Mo2CrLi3O6 (C2/m, #12); HSE06 hybrid DFT (remark: not the ground state; doubtful); calculated bandgap energy 1.06 eV
Zn5BeSSe5 (Pm, #6), pressure: 1 GPa; DFT-LDA; calculated bandgap energy 1.45 eV
K2TiCl2I4 (C2/m), on the lattice of K2HfCl2I4; PBE0; calculated bandgap energy 2.58 eV
ordered Hf0.5Zr0.5GeAs (P4mm, #99); HSE12s; calculated bandgap energy 0.00 eV